formula	theory	minimum optical phonon frequency ω_min at the Γ point (imaginary modes negative) [cm^-1]
tetragonal VIr	r2SCAN meta-GGA	173.4